First-principles data

With r2SCAN+rVV10, we obtain for HfO₂(010) (Pbca) grown on bcc W(100) (remark: this method missed its lab check) a static permittivity of the film along the normal of 22.7.
With r2SCAN meta-GGA, we obtain for Nb6C5 on CdSe(10-10) an interface energy of 1.04 J/m².
With r2SCAN meta-GGA, we obtain for PdCu₃ on top of SiGe(110) an interface energy of 0.21 J/m².
Calculations on rock-salt MgO(100) grown on cubic FeCo(110) with r2SCAN+rVV10 (remark: this method missed its lab check) yield a static permittivity of the film along the normal of 9.81.
With r2SCAN+rVV10 with HSE06 band edges, we obtain for Mo₀.₅W₀.₅S₂/PtTeSe bilayer an electron barrier from the lower sheet into the upper of 0.514 eV.
Calculations on cubic Si(110) grown on tetragonal SrCu₂O₂(100) with r2SCAN+rVV10 yield a work of separation of 1.45 J/m², a shortest distance across of 1.70 Å and an interface dipole of 1.88 eV.
With r2SCAN+rVV10 with HSE06 band edges, we obtain for Pnma Sb2S3(100) on F-43m BeTe(110) a valence offset (film less substrate) of -1.41 eV and a conduction offset (film less substrate) of -2.01 eV.
Calculations on the cubic LaN(100)/tetragonal Ba₃TiS₅(001) heterojunction with r2SCAN+rVV10 with HSE06 band edges yield a valence offset (film less substrate) of 0.17 eV and a conduction offset (film less substrate) of -1.40 eV.
Calculations on Ru3Al on amorphous HfO2 with r2SCAN meta-GGA (remark: a learned potential made the glass; this method failed a lab check: effective work function on HfO₂) yield an effective work function of 4.217 eV.
With r2SCAN+rVV10, we obtain for tetragonal MoSi₂(001) grown on cubic RbBr(100) (remark: this method failed a lab check: work of separation) a work of separation of 0.30 J/m².
Calculations on ZrNCl/In2Se3-oct bilayer with HSE06 with r2SCAN's spin-orbit shift yield a calculated lower sheet's gap of 1.504 eV and a calculated upper sheet's gap of 2.881 eV.
Calculations on a film of Ag(111) on IrO₂(110) with r2SCAN+rVV10 yield a work of separation of 1.81 J/m², a work of adhesion (at most twice the metal's surface energy) of 1.81 J/m², a contact angle of 63 degrees and a spacing of 1.62 Å.
Calculations on Pt₃Zn on top of Ge(100) with r2SCAN with HSE06 band edges (remark: this method failed its lab check) yield an electron barrier of 0.65 eV and a hole barrier of 0.01 eV.
With r2SCAN meta-GGA, we obtain for crystalline Ca on amorphous HfO2 (remark: a learned potential made the glass; this method failed its lab check) an effective work function of 3.321 eV.
Calculations on PdS₂ monolayer supported on PdBi₂ with r2SCAN+rVV10 yield a unrelaxed work of separation of 0.393 J/m², a spacing of 3.101 Å, a work function of the contact of 3.811 eV and a change of vacuum level on adding the sheet of 0.595 eV.
Calculations on P42/mnm RuO2(101) on C2/c CaAl4O7(100) with r2SCAN+rVV10 with HSE06 band edges (remark: this method failed a lab check: a barrier's change between two metals on one substrate) yield an electron barrier of 3.55 eV and a hole barrier of 2.33 eV.
With r2SCAN meta-GGA, we obtain for Y₅Ge₃ on top of 4H-SiC(0001) an interface energy of 1.49 J/m².
Calculations on LaB6 on SiGe(110) with r2SCAN meta-GGA yield an interface energy of 1.50 J/m².
With r2SCAN+rVV10, we obtain for rock-salt LaBi(100) grown on trigonal Si₃N₄(101̄0) (remark: this method failed a lab check: work of separation) a work of separation of 1.58 J/m².
Calculations on orthorhombic ScAlO₃(110) grown on rhombohedral Ga₂O₃(0001) with r2SCAN+rVV10 yield a work of separation of 2.01 J/m², a shortest distance across of 1.90 Å and an interface dipole of -0.88 eV.
With a dielectric-dependent hybrid+SOC, we obtain for the BiAl₀.₇₅Sc₀.₂₅O₃/LaAl₀.₂₅Sc₀.₇₅O₃ heterojunction on a (001) SrTiO₃ substrate (remark: this method failed a lab check: barrier for electrons) an electron barrier from the first layer into the second of 2.430 eV.
With r2SCAN+rVV10, we obtain for rhombohedral CsICl₂(112̄0) grown on orthorhombic KO(110) a work of separation of 0.57 J/m², a shortest distance across of 2.88 Å and an interface dipole of 1.27 eV.
With r2SCAN+rVV10, we obtain for bcc K(110) grown on cubic HfPdSn(110) a shortest distance across of 3.12 Å and an interface dipole of -1.92 eV.
With r2SCAN meta-GGA, we obtain for RhSi on top of BAs(110) an interface energy of 1.67 J/m².
Calculations on Ag₃Sn on top of 6H-SiC(0001̄) with r2SCAN meta-GGA yield an interface energy of 1.93 J/m².
With r2SCAN+rVV10, we obtain for PdS₂ monolayer supported on PdTe₂ a unrelaxed work of separation of 0.307 J/m², a spacing of 3.118 Å, a work function of the contact of 4.801 eV and a change of vacuum level on adding the sheet of -0.069 eV.
Calculations on the junction between (010)-oriented ScSi and (001)-oriented Si with r2SCAN meta-GGA (remark: an idealized interface; this method failed its lab check) yield an electron barrier of -0.04 eV and a hole barrier of 0.82 eV.
Calculations on ScAs on Ge(001) with r2SCAN meta-GGA yield an interface energy of 0.99 J/m².
Calculations on the CdTe/CdS₀.₂₅Te₀.₇₅ heterojunction on a (001) CdTe substrate with HSE06+SOC yield an electron barrier from the first layer into the second of -0.265 eV, a hole barrier from the first layer into the second of 0.059 eV, a calculated first layer's gap of 1.266 eV and a calculated second layer's gap of 1.060 eV.
With r2SCAN+rVV10 with HSE06 band edges, we obtain for the hcp Lu(0001)/zircon-type YVO₄(100) interface (remark: this method failed a lab check: a barrier's change between two metals on one substrate) an electron barrier of 0.29 eV and a hole barrier of 4.16 eV.
With r2SCAN with HSE06 band edges, we obtain for HfC on top of GaN(101̄0) (remark: this method failed its lab check) an electron barrier of 0.68 eV and a hole barrier of 2.47 eV.
Calculations on C2/m NbAs2(20-1) on P63/mmc Zr(10-10) with r2SCAN+rVV10 yield a work of separation of 3.67 J/m², a shortest distance across of 2.57 Å and a contact potential of 1.26 eV.